First-principles data

We ran rVV10 on a sheet of V2MoS6 (C2/m) (2 layers) and found that its electron work function is 5.8 eV.
We ran r2SCAN+D3(BJ) on a free-standing 2D crystal of rhombohedral SnHgSe2 (R3m) (3L) (remark: doubtful) and found that its electron work function is 4.3 eV.
When a (111) thin film of platinum (t ≈ 9 Å, outermost Pt atoms replaced with Co) is calculated with PBEsol+SOC, the electron work function is 4.8 eV.
We ran HSE06 on the tetragonal ScPt2Zn(110) surface (P4/mmm) (9.3-Å-thick slab) (remark: doubtful) and found that its electron work function is 4.3 eV.
When the trigonal Mg7Pd2Ag(11-20) surface (P3m1) (9.2-Å-thick slab) is calculated with r2SCAN, the electron work function is 3.6 eV.
When the tetragonal CaCo2As2(101) surface (I4/mmm) (3.7-Å-thick slab) is calculated with PBEsol, the electron work function is 4.5 eV.
We ran HISS on the (101) surface of Pt4NiAg (P4/mmm) (10.7 Å film) and found that its electron work function is 4.9 eV.
When the monoclinic Pt2Ni5Ga2(110) surface (C2/m) (13.5-Å-thick slab) is calculated with PBEsol, the electron work function is 5.0 eV.
When the tetragonal Ti5In2Sb(100) surface (I4/mmm) (10.4-Å-thick slab) is calculated with HSE12s, the electron work function is 4.2 eV.
We ran HSE06 on the cubic VRhSb(110) surface (F-43m) (4.2-Å-thick slab) (remark: doubtful) and found that its electron work function is 4.5 eV.
When the orthorhombic SrMg2Pt(001) surface (Cmcm) (16.2-Å-thick slab) is calculated with vdW-DF-C09, the electron work function is 2.6 eV.
When the (100) surface of Mg3Hf2TaN6 (C2/m) (19.9 Å film) is calculated with HSE06, the electron work function is 1.9 eV.
We ran rVV10 on the tetragonal TiRhCu2(100) surface (I4/mmm) (5.3-Å-thick slab) and found that its electron work function is 4.7 eV.
When the tetragonal ScHfAg4(101) surface (P4/mmm) (13.0-Å-thick slab) is calculated with HSE06, the electron work function is 4.3 eV.
When the orthorhombic Sr2IrAuIn4(010) surface (Amm2) (11.2-Å-thick slab) is calculated with r2SCAN, the electron work function is 3.5 eV.
We ran r2SCAN on the tetragonal ZrFe4Si2(100) surface (P42/mnm) (10.3-Å-thick slab) (remark: doubtful) and found that its electron work function is 4.5 eV.
We ran HSE06 on a (010) thin film of Ru2PtGa3 (thickness ≈ 13 Å, indexed as {110} in the underlying cubic cell) and found that its electron work function is 4.7 eV.
We ran HSE06 on a free-standing 2D crystal of tantalum carbosulfide and found that its electron work function is 5.5 eV.
When the (110) surface of Ca4Mg (P-421c) (5.0 Å film) is calculated with vdW-DF2, the electron work function is 3.0 eV.
We ran PBEsol on a neutral Ge(Se) center in a sheet of Ge2SSe (32-atom supercell) (remark: doubtful) and found that its electron work function is 4.4 eV.
We ran rev-vdW-DF2 on the (001) surface of HfTiAuN (Cmcm) (8.6 Å film) and found that its electron work function is 4.2 eV.
We ran PBEsol on the rhombohedral Ta3W3Mo(11-20) surface (R3m) (11.3-Å-thick slab) and found that its electron work function is 4.8 eV.
When the tetragonal CaPtAuAl2(100) surface (P4/nmm) (6.4-Å-thick slab) is calculated with HSE06 (remark: doubtful), the electron work function is 3.9 eV.
We ran HSE06 on a (010) thin film of Au3In5Sn (thickness ≈ 14 Å, indexed as {110} in the underlying cubic cell) and found that its electron work function is 4.2 eV.